We ran r²SCAN ΔSCF on r²SCAN+rVV10 geometries on a surface W atom (bonded to 10 W, and to Si and Cl of the adsorbate; 0.1 Å above the adsorbate-free surface's top heavy atom; one of 2 alike) beside reacted SiH2Cl2 (split into SiH2 (on W) and 2 × Cl (on W)) on adsorbate-free W(110) (coverage 0.88 per nm²) (remark: its lab check passed, but had no case like this; other products may be lower) and found that its binding energy Eb of the tungsten 4f7/2 level with respect to the Fermi energy after calibration to one experimental line is 31.30 eV, its W 4f7/2 binding energy shift relative to the substrate peak is -0.09 eV, its initial-state W 4f7/2 chemical shift referenced to the substrate signal is 0.02 eV and its relaxation contribution to the W 4f7/2 chemical shift with respect to the substrate peak is -0.11 eV.